Computed values

| Formula | Space group | System | Theory | Remark | Result | experiment |
|---|---|---|---|---|---|---|
| rutile VO2 | P42/mnm, #136 | Sn-for-vanadium substitution, 1 out of 8 | r2SCAN+rVV10 | - | ΔE_sub 2.70 eV | - |
| B4 Ba1 Pt4(001) surface | I4/m, #87 | film thickness 5.3 Å | HSE | doubtful: it includes the strain energy of another functional's geometry | surface energy γ 1.38 J m-2 | - |
| Cu2 K1 Se4 Ta1 | Pm, #6 | - | HSE | - | computed largest eigenvalue gap in the neighborhood of the Fermi level 2.545 eV; computed energy gap between occupied and unoccupied states 2.545 eV | - |
| Cd1 S1(11-20) surface | R3m, #160 | film thickness 8.2 Å | HSE | - | computed bandgap 2.73 eV | bulk Cd1 S1 (wurtzite, zincblende): band gap = 2.42 eV (300 K, direct) |
| Fe1 Nb1 | Pm-3m, #221 | - | mBEEF | - | average DOS within approximately ±0.4 eV of the Fermi level 0.826 states/eV per atom; spin polarization near the Fermi level 40.69 %; maximum site-projected spin moment 1.818 Bohr magnetons | - |
| As3 B5 In1 P3 | Cm, #8 | neutral B vacancy (site 2 of 5), 36-atom supercell | TPSS | - | average DOS within approximately ±0.4 eV of the Fermi level 0.097 states/eV per atom | - |
| Ag1 Al4 Ni3(11-20) surface | R3m, #160 | film thickness 6.8 Å | GGA-PBEsol | - | net magnetization 0.18 Bohr magnetons per atom | - |
| stannite Cu2ZnSnSe4 | - | - | HSE | doubtful | computed largest eigenvalue gap in the neighborhood of the Fermi level 0.630 eV | Cu2ZnSnSe4 (tetragonal, I-4): band gap = 1.0 eV |
| CaBe2P2 | P-3m1 | (10-11) surface, 8.7 Å film | GGA-PBEsol | - | electron affinity χ 2.95 eV | - |
| SrPO3F | P21/c | H substituting for F, 1 in 4 | r2SCAN+D4 | - | ΔE_sub 3.85 eV | - |
| Ni3 Pt1 | I4/mmm, #139 | - | r²SCAN | - | average DOS within approximately ±0.2 eV of the Fermi level 1.177 states/eV per atom; spin polarization near the Fermi level -79.49 %; maximum site-projected spin moment 0.866 Bohr magnetons | - |
| orthorhombic Mo2C | - | B-for-C substitution, 1 out of 8 | BLYP | - | average DOS within approximately ±0.4 eV of the Fermi level 0.580 states/eV per atom | - |
| Mg2Zn3S5 | Imm2 | neutral Zn vacancy (site 2 of 2), 30-atom cell, from the pure elements | r2SCAN+D3(BJ) | doubtful: it includes the strain energy of another functional's geometry | E_f 4.94 eV | - |
| Cu2 Pt6 Zn1 | Fmmm, #69 | - | GGA-PBEsol | - | average DOS within approximately ±0.4 eV of the Fermi level 0.889 states/eV per atom | - |
| pyrochlore In2Si2O7 | - | Li-for-Si substitution, 1 out of 8 | r²SCAN | - | total magnetization of the cell 3 Bohr magnetons; maximum site-projected spin moment 0.260 Bohr magnetons | - |
| In1 Pd2 Sb1 | P-6m2, #187 | Sn-for-In substitution, 1 out of 8 | r2SCAN+SOC | - | average DOS within approximately ±0.4 eV of the Fermi level 0.467 states/eV per atom | - |